Calculated properties

Q: What does r²SCAN give for RbFe(CO3)2 (R-3m)?
A: The volumetric mass density is 3.42 g/cm3, the formation energy with respect to competing phases is 17 meV atom⁻¹ and the cohesive energy per atom is 5.41 eV atom⁻¹.

Task: estimate the PBE result for SrNd2Se4 (I-42d, tetragonal).
Answer: volumetric mass density 6.18 g/cm3 and formation energy with respect to competing phases 7 meV atom⁻¹

Task: estimate the PBE result for CsLi2CoH6 (Cmmm, orthorhombic).
Answer: magnetic moment per atom 0.00 μ_B/atom

Task: estimate the r²SCAN result for Sr2AlOsO6 (Fm-3m, cubic).
Answer: highest magnetic moment on any atom 1.30 μB, saturation magnetisation μ_0M_s 0.00 T and energetic preference for ferromagnetism over the lowest-lying alternative ordering -94 meV per magnetic atom

Task: estimate the PBE result for PrIr2B2 (Fddd, orthorhombic) (remark: 4f moments left out).
Answer: magnetic moment per atom 0.00 μ_B/atom

Q: What does DD-r2SCANH with spin-orbit coupling give for Ba12Cl5F19 (P-62m)?
A: The calculated VBM–CBM gap is 9.51 eV.

Q: What does HSE06 give for rock salt indium nitride (Fm-3m, cubic)?
A: The calculated lowest direct bandgap is 1.82 eV.
In experiments on InN (wurtzite, P63mc), the band gap is 0.69 eV (0 K).

Task: estimate the PBE result for Ti6FeSb2 (P-62m, hexagonal).
Answer: E_f -0.41 eV atom⁻¹